BiTlF₄ in No. 123 (element: F, temperature: 800, vacancies: 0) was studied in PET-MAD, by classical dynamics, where its log10 of the F tracer diffusivity (or its upper bound) at 800 K in the defect-free crystal from universal MLIP molecular dynamics equals -4.88 cm²/s, its log10 of the F-ion conductivity (or its upper bound) at 800 K in the defect-free crystal from MD with a universal machine-learning potential equals 0.03 S/cm and its Ea for F diffusion (perfect crystal, uMLIP-MD) equals 0.19 eV. Within PET-MAD, by classical dynamics, TlNaF₄ in No. 123 (element: F, temperature: 800, vacancies: 0) is found to have a log10 of the F tracer diffusivity (or its upper bound) at 800 K in the defect-free crystal from universal MLIP molecular dynamics of -5.16 cm²/s, a log10 of the F-ion conductivity (or its upper bound) at 800 K in the defect-free crystal from MD with a universal machine-learning potential of 0.35 S/cm and an Ea for F diffusion (perfect crystal, uMLIP-MD) of 0.30 eV. Within PET-MAD, by classical dynamics, Rb2BaCaF6 in P21 (element: F, temperature: 800, vacancies: 0) (remark: an upper limit) is found to have a log10 of the F tracer diffusivity (or its upper bound) at 800 K in the defect-free crystal from universal MLIP molecular dynamics of -5.48 cm²/s and a log10 of the F-ion conductivity (or its upper bound) at 800 K in the defect-free crystal from MD with a universal machine-learning potential of -1.15 S/cm. Within PET-MAD, by classical dynamics, KPbBiF6 in Cmcm (element: F, temperature: 800, vacancies: 0) is found to have a log10 of the F tracer diffusivity (or its upper bound) at 800 K in the defect-free crystal from universal MLIP molecular dynamics of -4.89 cm²/s, a log10 of the F-ion conductivity (or its upper bound) at 800 K in the defect-free crystal from MD with a universal machine-learning potential of 0.16 S/cm and an Ea for F diffusion (perfect crystal, uMLIP-MD) of 0.24 eV. Within PET-MAD, by classical dynamics, Pb₃Cl₂F₄ in No. 139 (element: F, temperature: 800, vacancies: 0) is found to have a log10 of the F tracer diffusivity (or its upper bound) at 800 K in the defect-free crystal from universal MLIP molecular dynamics of -5.90 cm²/s, a log10 of the F-ion conductivity (or its upper bound) at 800 K in the defect-free crystal from MD with a universal machine-learning potential of -0.94 S/cm and an Ea for F diffusion (perfect crystal, uMLIP-MD) of 0.60 eV.